Computed values

orthorhombic LaGaO3 in Pnma, Al substituting for Ga, 1 in 8; r2SCAN; substitution energy E_sub -3.15 eV
Sr7H12Cl2 in P-6, Na substituting for Sr (3-fold site), 1 in 14; PBEsol; substitution energy E_sub 3.47 eV
Ca2PdAl3 in R-3m, Ga-on-Al substitution (Ga_Al), 1/12 substitution; BEEF-vdW (remark: doubtful: it includes the strain energy of another functional's geometry); substitution energy E_sub -0.12 eV
Cd2GeAs4 in Pnma, vanadium-on-Cd substitution, 1/8 substitution; HSE06; substitution energy E_sub -0.42 eV
Mo3Zn in Pm-3n, Cd substituting for Zn, 1 in 8; LDA (remark: doubtful: it includes the strain energy of another functional's geometry); substitution energy E_sub 1.30 eV
BaPdSi3 in I4mm, Sb-on-Si substitution (Sb_Si) (5-fold site), 1/15 substitution; r2SCAN; substitution energy E_sub -0.29 eV
La2AuCu4Si3 in C222, Sb-on-Si substitution (Sb_Si) (4-fold site), 1/9 substitution; vdW-DF3-opt2 (remark: doubtful: it includes the strain energy of another functional's geometry); substitution energy E_sub -0.30 eV
CsRbCd2P2 in P-3m1, Sb-on-P substitution (Sb_P), 1/8 substitution; PBEsol; substitution energy E_sub 0.10 eV
TiRh5 in Cmmm, Zr-on-Ti substitution (Zr_Ti), 1/6 substitution; r2SCAN; substitution energy E_sub 0.01 eV
NbW3S7Se in Cm, As-on-S substitution (As_S) (site 4 of 7), 1/14 substitution; r2SCAN+D3(BJ); substitution energy E_sub 2.31 eV
Pd in Fm-3m, As substituting for Pd, 1 in 27; HSE06; substitution energy E_sub -1.87 eV
AgZn2GaSe4 in Pm, Sn substituting for Ga, 1 in 4; PBEsol; substitution energy E_sub 1.02 eV
Pt3Ag5 in R-3m, Au-on-Ag substitution (Au_Ag) (site 1 of 3), 1/20 substitution; r2SCAN; substitution energy E_sub 0.00 eV
Ni4Al in C2/m, Pb-on-Al substitution (Pb_Al), 1/6 substitution; r2SCAN-L (remark: doubtful: it includes the strain energy of another functional's geometry); substitution energy E_sub 2.70 eV
W3CoB3 in Cmcm, Nb substituting for W (15-fold site), 1 in 18; HSE06; substitution energy E_sub -0.87 eV
Pd7AlGe2 in I4/mmm, Cu-on-Ge substitution (Cu_Ge), 1/6 substitution; PBEsol; substitution energy E_sub 1.74 eV